- α-cristobalite SiO2(101) with 4.9 single silanols per nm², band of the rock of CH3 bonded to Si (mixed with the antisymmetric Si-C stretch of CH3 bonded to Si; the 2nd highest in wavenumber of 3 such; 2 modes per cell) at the reacting site before the step O-SiMe3* + AlMe3 → O-AlMe2* + SiMe4 (earlier: SiMe3(NMe2) binds at O-H and loses NMe2 as HNMe2), 1.6 nm² cell: PBEsol (remark: such values missed their lab check in r2SCAN+rVV10) intensity-weighted ⟨ν̃_harm⟩ 740 cm-1
- GaN (gallium mononitride), sulfur incorporated on the nitrogen sublattice neighboring beryllium incorporated on the gallium sublattice, charge 0, Cs symmetry, local vibrational mode: the 3rd highest of 5, mostly of atoms other than the defect's Be, in a phonon gap: r2SCAN (remark: its lab check passed, but had no case like this) harmonic wavenumber ν̃ 408 cm-1, harmonic frequency with ³⁴S substituted for ³²S at a site 2.14 Å from the defect's Be 400 cm-1
- β-phase Si3N4 (0001) surface with areal densities of 6.0 OH/nm² and 6.0 NH/nm², band of the O-H stretch of hydrogen-bonded OH bonded to Si (one mode per cell) at the reacting site after the step O-H* + HfCl4 → O-HfCl3* + HCl, 1.5 nm² cell: PBEsol (remark: such values missed their lab check in r2SCAN+rVV10; the product may have lower forms) band position (harmonic approximation) 3331 cm-1
- HfO2(001) (monoclinic, hydroxylated, 7.6 bridging OH/nm²), band of the bend of OH bonded to two Hf (the highest in wavenumber of 5 such; one mode per cell) at the reacting site after the step O-H* + (O)2HfCl2* → (O)3HfCl* + HCl (earlier: HfCl4 binds at O-H and loses Cl as HCl, then the grafted group loses Cl as HCl to another O-H; one surface proton had also moved), 1.1 nm² cell: rev-vdW-DF2 (remark: such values missed their lab check in r2SCAN+rVV10; the product may have lower forms) band position (harmonic approximation) 1140 cm-1
- pristine Mo(110), band of the bend of CH bonded to two C and Co (the 2nd highest in wavenumber of 6 such; one mode per cell) at the reacting site after the step CoCp(CO)2 → Co(C5H5)(CO)* + CO*, 1.1 nm² cell: PBEsol (remark: such values missed their lab check in r2SCAN+rVV10; the product may have lower forms) band position (harmonic approximation) 1204 cm-1
- clean Si(001)-2×1, band of the antisymmetric deformation of SiH3 bonded to C (mixed with the umbrella of SiH3 bonded to C; 2 modes per cell) at the reacting site after the step SiH4(g) → SiH3* + H* (at the two atoms of one dimer (bare Si and bare C)), 2.4 nm² cell: PBEsol (remark: another conformer than in r2SCAN+rVV10; the product may have lower forms) intensity-weighted ⟨ν̃_harm⟩ 883 cm-1